Calculated properties

formula & symmetry & functional & atomic volume [A^3/atom] \\
\hline
Ti3MoN4 & P-6m2 & LAK & 10 \\
SnLi2I6 & R-3, no. 148 & rVV10 & 34 \\
TiCoS2 & P-31m & DFT (r2SCAN) & 15 \\
Gd3As2Bi & P-3m1, no. 164 & HISS & 28 \\